First-principles data

According to r2SCAN, SrRuNi3O8 in R-3m has a density of 4.803 g/cm³, a mean nearest-neighbour (NN) spacing of 1.963 angstrom, a cell parameter a of 5.779 angstrom, a lattice constant c of 17.67 angstrom and an average distance from the Sr site to its 6 nearest neighbors of 2.535 angstrom. At the PET-OMat-S (machine-learned potential) level, TaIr in P4/nmm shows an elastic modulus C11 of 213.5 GPa, an elastic modulus C12 of 260.4 GPa, an elastic modulus C13 of 187.8 GPa, an elastic modulus C33 of 280.1 GPa and an elastic modulus C44 of 83.59 GPa. According to MS2, ZrIrSi in P-62m has an electronic DOS in a window of about ±0.2 eV centered on the Fermi energy of 0.467 states/eV per atom. According to PET-OMat-S (machine-learned potential), HfNbCoSi2 in C2/m ((010) biaxial strain, ε = +1.5%) has an E(ε) − E(0) of 5.438 meV/atom and a ⟨σ_∥⟩ (tension positive) of 3.839 GPa. According to HISS, W3Mo5 in Imm2 (cell parameters taken from Nb3Mo5) has a calculated band gap of 0.00 eV. At the PET-OMat-S (machine-learned potential) level, Bi6WO12 in R-3 shows an arithmetic mean of the Voigt and Reuss shear moduli of 31.70 GPa, a VRH-averaged elastic modulus E of 83.23 GPa, an elastic modulus C11 of 105.2 GPa, an elastic modulus C12 of 46.89 GPa, an elastic modulus C13 of 47.64 GPa and an elastic modulus C33 of 195.1 GPa. At the r2SCAN level, Zr4Ti2NbBi in Amm2 shows an E_form of -0.05 eV per atom. According to r2SCAN+D3(BJ), Te3Se4 in C2/m (under an applied pressure of 3 GPa) has a maximum distance from Se to its first-shell neighbors of 2.860 angstrom and a volume change of -8.881 %.